Computed values

ScHfRhZn (P4mm); r2SCAN meta-GGA; cell volume per atom: 18 Å3/atom
Cl6 Pb1 Sn1 V1 (P-31c); r2SCAN+U+rVV10; cell volume per atom: 27 Å3/atom
Ag1 Cs4 I3 (Cmmm); r2SCAN+rVV10; cell volume per atom: 56 Å3/atom
As2 Bi3 La6 Sb1 (C2/m); r2SCAN+rVV10; cell volume per atom: 34 Å3/atom
Ag1 Ca1 Sr1 (I4mm); r2SCAN meta-GGA; cell volume per atom: 34 Å3/atom
C1 Na1 Ni1 O7 S1 (P21); r2SCAN+U; cell volume per atom: 13 Å3/atom
Cu2 Ga1 In1 Pd2 Zr2 (P-4m2); r2SCAN meta-GGA; cell volume per atom: 16 Å3/atom
Na2TcF6 (P-3m1); r2SCAN meta-GGA; cell volume per atom: 13 Å3/atom
Cl2 H1 Pa1 (P63/mmc); r2SCAN+rVV10; cell volume per atom: 21 Å3/atom
Ni2 Pd1 Se4 (P-1); r2SCAN meta-GGA; cell volume per atom: 18 Å3/atom
Bi2 F6 O2 (Cmce); r2SCAN+rVV10; cell volume per atom: 15 Å3/atom
Am1 F1 Mo2 O7 (P2/c); r2SCAN meta-GGA; cell volume per atom: 16 Å3/atom
B1 Hf2 Pt2 Rh4 (I4/mmm); r2SCAN meta-GGA; cell volume per atom: 15 Å3/atom
Br4 Cs1 Mn1 Na1 (P21/m); r2SCAN+U+rVV10; cell volume per atom: 34 Å3/atom
F6 Pd1 Rb1 Sr1 (Imma); r2SCAN meta-GGA; cell volume per atom: 17 Å3/atom
Br7 Cs2 Hg2 Rb1 (I4/mmm); r2SCAN+rVV10; cell volume per atom: 36 Å3/atom